compound, symmetry, system, theory, E_surf [J m⁻²]
AgAlGeSe₄, "I4̄, #82", (101)-oriented surface, r2SCAN+rVV10, 0.59
ordered ZnTe₀.₂₅Se₀.₇₅, "I4̄2m, #121", (001)-oriented surface, r2SCAN+rVV10, 0.67
CaCoSi₂, "Cmcm, #63", "(110)-oriented surface, without spin polarization", DFT-r2SCAN, 1.17
CaNi₂Al, "Pmma, #51", "(001)-oriented surface, without spin polarization", DFT-r2SCAN, 0.68
MgCd4O5, I-4, (210) surface, DFT-r2SCAN, 1.02
Sr₂As₂O₇ (strontium pyroarsenate), "C2/m, #12", (021)-oriented surface, DFT-r2SCAN, 0.67
Pd₃CdH, "Pm3̄m, #221", (111)-oriented surface, DFT-r2SCAN, 1.15
Mn3Pd5, Cmmm, (010) surface, DFT-r2SCAN, 1.68
MgZn₂O₃, "Cmc2₁, #36", (310)-oriented surface, DFT-r2SCAN, 1.24
RbCuHfTe3, P21/m, (100) surface, DFT-r2SCAN, 0.23
SmRh₃C, "Pm3̄m, #221", (111)-oriented surface, DFT-r2SCAN, 1.74
orthorhombic calcium zirconate, -, (101)-oriented surface, DFT-r2SCAN, 1.35